DFT results

1. reaction Rh(hfac)(CO)2(g) + 5/2 O2(g) → Rh(s) + 5/2 CF2O(g) + 2 CO2(g) + 5/2 CO(g) + HF(g), hfac: hexafluoroacetylacetonate: optB88-vdW//rev-vdW-DF2 (remark: this method missed its lab check, putting depositions too far uphill) electronic reaction energy -8.48 eV, reaction free energy with each gas at 1 bar (200 °C) -12.01 eV, reaction free energy with each gas at 1 bar (300 °C) -12.69 eV, reaction free energy with each gas at 1 bar (400 °C) -13.37 eV
2. reaction TaH3Cp2(g) + 4 SiH3Cl(g) → TaSi2(s) + 2 CpH(g) + 2 SiH2Cl2(g) + 9/2 H2(g): r2SCAN+rVV10//rev-vdW-DF2 (remark: this method missed its lab check, putting depositions too far uphill) electronic reaction energy -0.59 eV, reaction free energy with each gas at 1 bar (200 °C) -2.65 eV, reaction free energy with each gas at 1 bar (300 °C) -3.06 eV, reaction free energy with each gas at 1 bar (400 °C) -3.47 eV